Task: estimate the PBEsol + Boltzmann transport with a constant mean free path result for La2BiN (space group P4/nmm) (geometry optimized at the r²SCAN level) (remark: not checked against measurements; without dispersion, so weakly bound layers or chains may lie too far apart; it has a gap, or nearly one, in some functional, so may be no metal).
Answer: [ρ(B) − ρ(0)]/ρ(0) (orbital, B ⊥ J, mean of three axes, Bλ = 100 T nm) 6.8 %, [ρ(B) − ρ(0)]/ρ(0) (orbital, B ⊥ J, mean of three axes, Bλ = 1000 T nm) 120 %, longitudinal orbital magnetoresistance Δρ/ρ at Bℓ = 100 T nm, averaged over three axes 2.0 % and longitudinal orbital magnetoresistance Δρ/ρ at Bℓ = 1000 T nm, averaged over three axes 14 %

Q: What does LAK + Boltzmann transport with a constant mean free path give for Fe2P-type Pt2Ge (geometry optimized at the r²SCAN level) (remark: not checked against measurements)?
A: The [ρ(B) − ρ(0)]/ρ(0) (orbital, B ⊥ J, mean of three axes, Bλ = 100 T nm) is 1.7 %, the [ρ(B) − ρ(0)]/ρ(0) (orbital, B ⊥ J, mean of three axes, Bλ = 1000 T nm) is 52 %, the longitudinal orbital magnetoresistance Δρ/ρ at Bℓ = 100 T nm, averaged over three axes is 0.51 % and the longitudinal orbital magnetoresistance Δρ/ρ at Bℓ = 1000 T nm, averaged over three axes is 12 %.